crystal  symmetry  case  functional  surface energy [J/m2]
B₂CCo₂La (112)  I4/mmm  without spin polarization  DFT (r2SCAN)  1.56